Simulation summary

At the r2SCAN+DMFT at 600 K with a fixed double counting level, Cr₅B₃ [I4/mcm, no. 140] shows a magnetic-ion contribution to the states at the poorer edge of the DMFT gap (0 if there is no gap or a wide band sets it) of 0.00 %. According to r²SCAN, BaSn₂AsN [C222₁, no. 20] has a cell volume per atom of 28 A^3/atom. At the r2SCAN+rVV10 level, the (114) surface of HgGeSb2 [I-42d] shows a surface energy of 0.6 J/m2. According to r²SCAN, MgNb [P2₁/m, no. 11] has an enthalpy of formation of 0.0 eV/atom. According to r2SCAN+rVV10, BaP [P6̄2m, no. 189] has a bulk elastic modulus of 41 GPa. At the r2SCAN+rVV10 level, Hg₂Ru₂O₇ [Fd3̄m, no. 227] shows a density ρ of 8.98 g/cc and a cohesive energy per atom of 4.08 eV/atom. According to r2SCAN+rVV10, Cu2As [P63/mmc] has a density ρ of 7.33 g/cc, a cohesive energy per atom of 3.77 eV/atom and a density of states at the Fermi level of 0.325 per eV per atom. At the r²SCAN level, Th₂OsS [Cmcm, no. 63] shows a modulus of rigidity (G) of 37 GPa and a modulus of elasticity of 101 GPa. At the r2SCAN+rVV10 level, TiPt₃Sb₅ [C2/m, no. 12] shows an enthalpy of formation of -0.5 eV/atom. According to r2SCAN+rVV10, DyAl₂PBr₆ [P3, no. 143] has an enthalpy of formation of -1.4 eV/atom. According to r²SCAN, the HfZn₃(221) surface [Fm3̄m, no. 225] has a surface energy of 1.1 J/m2. At the HSE06 level, BaS₃O₉ [Imm2, no. 44] shows an enthalpy of formation of -1.7 eV/atom. At the r2SCAN+rVV10 level, ZrWO₅ [Pbcm, no. 57] shows a magnetic moment per atom of 0.0 Bohr magnetons per atom. At the r²SCAN level, the (100) surface of Sc4MnRuIn2 [P4/mmm] shows a surface energy of 1.2 J/m2. According to r2SCAN+rVV10, TlInO₄H₂ [R3̄m, no. 166] has a modulus of rigidity (G) of 31 GPa and a modulus of elasticity of 88 GPa. At the r²SCAN level, TiMnSi [Pnma, no. 62] shows a density ρ of 5.10 g/cc and a density of states at the Fermi level of 0.21 per eV per atom. At the GGA-PBEsol level, PdVSe₄ [P3̄m1, no. 164] (remark: the magnetic order is undecided) shows a magnetic moment per atom of 0.2 Bohr magnetons per atom. At the r2SCAN+rVV10 level, RhSnSb [Cmce, no. 64] (spin-restricted) shows a computed VBM–CBM gap of 0.0 eV. Experiment gives Sm2O3 (B-form, C2/m) an optical gap of 5.04 eV (film, 298 K, UV absorption edge). According to r2SCANh, monoclinic Sm₂O₃ (remark: 4f levels left out) has a computed VBM–CBM gap of 5.1 eV. At the r²SCAN level, Ba₂Mg₃O₅ [Pmmn, no. 59] shows a density ρ of 4.98 g/cc and a cohesive energy per atom of 5.18 eV/atom. At the r²SCAN level, Sc₄MgFe₂Ni [I4/mmm, no. 139] shows a bulk elastic modulus of 77 GPa. According to r2SCAN+rVV10, NiFeAl2S5 [Cm] has a largest atomic magnetic moment of 3.26 Bohr magnetons, a magnetization of 0.00 T and a magnetic energy difference ΔE = E_other − E_FM (lowest-energy other order) of -133 meV per magnetic atom. At the r2SCAN+rVV10 level, HgZn₂O₃ [Pc, no. 7] shows a density ρ of 8.03 g/cc, an energy relative to competing phases of 24 meV atom⁻¹ and a cohesive energy per atom of 3.34 eV/atom. At the r²SCAN level, PrCoGa₂ [Cmmm, no. 65] (remark: 4f levels left out) shows a computed VBM–CBM gap of 0.0 eV.